Computed values

AgZn3ScO5 [R3m]; r2SCAN meta-GGA; computed band gap 1.60 eV
Fe12CN2 [C2/c], (112) surface; r2SCAN meta-GGA; surface energy 2.12 J/m2
Ti2Co3Si [P63/mmc, #194]; r²SCAN, from the Fermi surface; mean plasma frequency 3.20 eV
chalcopyrite AGS, face: (0 0 1); r²SCAN+rVV10; mean surface energy of the equilibrium shape 0.61 J/m²; share of the equilibrium shape on its main form of face 39 %; flatness of the equilibrium shape 1; elongation of the equilibrium shape 1.15; sphericity of the equilibrium shape 0.93; formation energy of a 5 nm particle -0.517 eV per atom
hexagonal manganese monoarsenide; r2SCAN meta-GGA; shear modulus 44 GPa; Young's modulus 110 GPa
Ti3Os4Ge [Im-3m, #229], (211) surface plane; GGA-PBEsol; surface energy 3.11 J/m2
Cd14SnTe16 [P-42m, #111], copper interstitial (Cu_i); r²SCAN+rVV10 (remark: may include the filling of a band); binding energy of one added Cu atom -0.33 eV
Hf5Ga3 [P63/mcm, #193], oxygen interstitial (O_i); r2SCAN meta-GGA; binding energy of one added O atom 5.71 eV; volume that one added O atom takes up -3.6 Å³; change of the cell's net moment with one O atom added -1.39 μB
BeAu2O4 [P4/nmm, #129]; r²SCAN+rVV10; density 9.18 g/cm³; energy above competing phases -12 meV/atom; cohesive energy 4.27 eV/atom
CaLaHgAuO4 [P2/m]; r2SCAN meta-GGA; volume 18.3 Å³/atom
AlRhO3 [R-3, #148], (01-12) surface plane; r2SCAN meta-GGA; surface energy 1.67 J/m2
Y5AlSi6O21 [P1, #1]; PBE0; computed band gap 7.22 eV
Ra2P2S6 [P21/c, #14], (010) surface plane; r²SCAN+rVV10; surface energy 0.40 J/m2
Cs2Zn2BeTe4 [Ibam, #72]; HSE06 hybrid DFT; computed least direct gap 2.82 eV; computed band gap with spin-orbit coupling 2.48 eV
H4TeO5 [C2/c, #15]; HSE06 hybrid DFT; computed least direct gap 4.51 eV; density 3.62 g/cm³
Gd12Ga4O23 [Pm, #6], gap: HSE06, wavelength: 589, thickness: 500; r²SCAN with independent particles and HSE06's gap, at long wavelengths; long-wave refractive index by independent particles 2.04; long-wave birefringence by independent particles 0.025
TlO(OH) [P21/c, #14], (010) surface plane; r²SCAN+rVV10; surface energy 0.72 J/m2
BaSr2SiO5 [I4/mcm, #140], (101) surface plane; r2SCAN meta-GGA; adsorption energy of whole H2 in r2SCAN -0.17 eV
Mg13Ti3O14 [Pm-3m, #221]; r2SCAN meta-GGA; shear modulus 123 GPa; Young's modulus 293 GPa
CsNaSiAs2 [Cmme, #67]; HSE06 hybrid DFT; computed least direct gap 2.10 eV; computed band gap with spin-orbit coupling 1.44 eV
NaSiAsTe [Pca21, #29]; r2SCAN meta-GGA; computed band gap 1.76 eV
Ba3HfO5 [P4/ncc, #130]; r²SCAN+U ΔSCF, scaled to measurement; estimated energy of Ce³⁺'s lowest 4f-5d absorption 2.88 eV
SmRu2Si2 [P21/m, #11]; r2SCAN meta-GGA; volume 16.7 Å³/atom
Mg2ZrO4 [P4122, #91], (110) surface plane; r2SCAN meta-GGA; surface energy 1.29 J/m2